MgCd2Zn5Se8 (P3m1) was studied in PET-OMat-S+D3(BJ) (machine-learned potential), where its elastic constant C44 equals 17.08 GPa, its Poisson's ratio (Hill average) equals 0.339, its longitudinal speed of sound in a polycrystal equals 4.046 km/s, its transverse speed of sound in a polycrystal equals 1.999 km/s and its elastic Debye temperature equals 229.9 K.

Within PET-OMat-S (machine-learned potential), GaMg2AgS4 (I-42m) is found to have an elastic constant C44 of 26.78 GPa, a Poisson's ratio (Hill average) of 0.351, a longitudinal speed of sound in a polycrystal of 5.010 km/s, a transverse speed of sound in a polycrystal of 2.399 km/s and an elastic Debye temperature of 284.1 K.

Within DFT (PBEsol), AgLa2Si (Fm-3m) is found to have an elastic constant C44 of 27.57 GPa, a Poisson's ratio (Hill average) of 0.359, a longitudinal speed of sound in a polycrystal of 3.675 km/s, a transverse speed of sound in a polycrystal of 1.722 km/s and an elastic Debye temperature of 196.5 K.

Within PET-OMat-S (machine-learned potential), CrCoN2 (P6_3mc) is found to have an elastic constant C44 of 71.61 GPa, a Poisson's ratio (Hill average) of 0.300, a longitudinal speed of sound in a polycrystal of 8.239 km/s, a transverse speed of sound in a polycrystal of 4.406 km/s and an elastic Debye temperature of 715.6 K.